Calculations on In3Sr2 (space group Fdd2) with r²SCAN yield a shortest In–In distance of 2.99 Å and a first-neighbor distance r(Sr–In) of 3.40 Å. Calculations on Tl4OF2 (space group I-42m) with r2SCAN+rVV10 yield an average Tl Bader charge of 0.70 e, an average O Bader charge of -1.17 e and an average F Bader charge of -0.81 e. With r²SCAN, we obtain for Mg2BN2Br (space group C2/c) an elastic shear modulus of 31.1 GPa, a modulus of elasticity in tension of 81.9 GPa, a Poisson ratio of 0.32, a mass per unit volume of 3.00 g/cm³, a bulk modulus under hydrostatic loading of 69.9 GPa and a universal anisotropy index A^U of 1.3. As measured, Mg2BN2Br (monoclinic) has a density of 3.004 g/cm³ (powder, X-ray density). With r2SCAN+rVV10, we obtain for C12H16N6NiO2S2 (space group P-1) a local magnetic moment on Ni of 1.66 Bohr magnetons.